According to ωB97M-V/SMD//B3LYP-D4, the third transition state in the aqueous cleavage of the Si-Si bond of SiH2(OH)-SiH3 (a cluster model of silicon) by HF2⁻ (3 further explicit waters, etchant at 1 mol/L, associative path; at this point: H transfer) has an IAO partial charge of the central Si of 1.44 e and an IAO-derived partial atomic charge on the Si being displaced of -0.17 e. According to r2SCAN+rVV10, Sc-substituted wurtzite AlN (33.3% cation-site substitution) ((0001) thin film under +2% biaxial strain, one quasirandom Al32Sc16N48 supercell, monodomain state) (remark: not checked against measurements) has a clamped-film piezoelectric coefficient d33,f along the film normal of 20.30 pm/V. According to RPBE//rev-vdW-DF2, the reaction Mo(cyclo[C(CHCH3)CHCHCHCH])* → Mo* + cyclo[C(CHCH3)CHCHCHCH]* on Mo(110) (remark: this method puts whole depositions too far uphill) has a ΔE_rxn (species adsorbed separately) of -0.20 eV. According to r2SCAN+rVV10, the reaction I* + H* → HI(g) (recombinative desorption) at two neighbouring top atoms (Si-I and Si-H) on otherwise H-terminated Si(111) (in-plane supercell area 1.15 nm²) has a zero-point vibrational energy (ZPVE) correction to the reaction energy for forming the separated products of -0.10 eV. At the scalar-relativistic PBE0 level, an isolated neutral Kr–Zr atom pair (lowest-energy electronic solution found, vs. two non-interacting atoms) (remark: not checked against measurements) shows an E_int at R = 2.2 Å of 2.117 eV, an E_int at R = 2.4 Å of 0.879 eV, an E_int at R = 2.6 Å of 0.336 eV, an E_int at R = 2.8 Å of 0.113 eV and an E_int at R = 3 Å of 0.028 eV. According to RPBE//rev-vdW-DF2, Mo(cyclo[CCHCHCHCHCH]) adsorbed on Si-terminated hexagonal MoSi2(10-11) (remark: the same calculation in rev-vdW-DF2 missed its lab check) has a formation energy relative to Mo(s), CH4(g) and H2(g) of 7.30 eV. According to CCSD(T)//ωB97X-D3(BJ), gaseous PHCl2 (name: dichlorophosphine) has an IP_vert of 10.26 eV. According to r2SCAN+rVV10//rev-vdW-DF2, SiClF2* → SiF2* + Cl* on the Si-terminated CoSi2(111) surface (remark: the same calculation in rev-vdW-DF2 missed its lab check) has a reaction barrier measured from the adsorbed reactant of 0.37 eV. At the RPBE + transition-state theory with a kT/h prefactor level, a silicon dangling bond back-bonded to three oxygen atoms near the interface of SiO2 with Si0.75Ge0.25(001) coherently strained to Si (3.6 Å into the amorphous SiO2 from interface 2, total charge 0, reaction: Si-Cl + H2O → Si-OH + HCl) (remark: one path at one site in one model; the reactants have a lower arrangement; not checked against measurements) shows a log10 of the ZPE-corrected forward rate constant in s⁻¹ at 125 °C of 0.4 and a log10 of the ZPE-corrected forward rate constant in s⁻¹ at 400 °C of 5.7. According to RPBE on rescaled PBEsol geometries, the densely packed B-step with triangular microfacets on the N termination of the (111) surface of titanium(III) nitride (TiN) (space group #225) (1 ML step without reconstruction, from vicinal (332) (w_terrace = 13.8 Å), 2nd most stable step-edge termination at mid-range μ in PBEsol, CN_min = 2 (N), ΔN_N = +0.33 per period referenced to bulk and terraces) (remark: such dipoles came out smaller than the few measured ones) has a step-edge dipole p_step per unit cell along the step (positive if the work function drops) of -0.149 D. According to HSE06 (partly with r2SCAN force constants) + T-matrix and Boltzmann transport, a substitutional chlorine impurity at the phosphorus site (Cl_{P}) in zincblende gallium monophosphide (+2 charge state, 1 × 10²⁰ defects per cm³, at 300 K within the relaxation time approximation, excluding scattering by free carriers) (remark: the same calculation in r2SCAN missed its lab check on dopants that give free carriers; the defect's scattering is probably a little low) has a phonon frequency at 50% thermal conductivity accumulation of 1.4 THz and a phonon MFP Λ at κ_cum/κ_L = 50% of 620 nm. At the HSE06 on r2SCAN+rVV10 geometries level, silicon-doped HfO2 in the polar Pca2_1 phase, Si on 6.25% of cation sites ((001) thin film, in-plane biaxial strain -1%, one Hf30Si2O64 quasirandom supercell, homogeneous ferroelectric switching along the Pbcm path in which O²⁻ penetrates the cation planes) (remark: not checked against measurements) shows a ferroelectric switching barrier of 211.5 meV per formula unit. According to r2SCAN, O_i in amorphous InGaZnO4 with a low mass density of 4.75 g/cm³ (at a site where it rests at charge 0 as a peroxide ion, with O bonded to Zn at 1.96 Å, Ga at 2.13 Å, and O bonded to Zn at 2.02 Å, In at 2.16 Å) (remark: a learned potential made the glass; not checked against measurements, and a related check on crystals missed; a single hole may be bound too weakly; one site in one model) has a correlation energy U including structural relaxation of 0.61 eV. At the r2SCAN+rVV10 level, a gain peak (mostly the bend of CH bonded to two C and Hf) in the infrared difference spectrum (after less before, reacting groups only, field normal to the surface, 20 cm-1 line width) of the step N-H* + HfCp(NMe2)3 → N-Hf(C5H5)(NMe2)2* + HNMe2 on NH2/NH-terminated β-Si3N4(0001) (6.0 NH2 nm⁻², 6.0 NH nm⁻²) (1.5 nm² per periodic cell) (remark: such values missed their lab check in r2SCAN+rVV10; the product may have lower forms) shows a harmonic vibrational wavenumber ν̃ of 1032 cm-1. At the detailed balance with unit sticking on optB88-vdW//rev-vdW-DF2 level, SiI2 adsorbed on Si-terminated C49-TiSi2(021) (axes a < c < b) (remark: the same calculation in rev-vdW-DF2 missed its lab check on binding energies; an adsorbate has partly split; some starts fell apart, so it may be short-lived) shows a common logarithm of the desorption rate coefficient k_des in s⁻¹ at 200 °C of -6.1, a common logarithm of the desorption rate coefficient k_des in s⁻¹ at 300 °C of -2.1 and a common logarithm of the desorption rate coefficient k_des in s⁻¹ at 400 °C of 0.7. At the r2SCAN molecular dynamics level, one impact of a neutral 15 eV He atom on W(100) without adsorbates (normal incidence, impact parameters 1.63 Å to top-layer W and 1.06 Å to W at depth 1.5 Å, slab at 0 K, depth measured from the topmost host atom, positive inward) (remark: one trajectory, not a mean) shows a change in potential energy ΔU at t = 116.9 fs of 5.41 eV, a change in potential energy ΔU at t = 161.6 fs of 3.71 eV and a change in potential energy ΔU at t = 203.6 fs of 4.54 eV.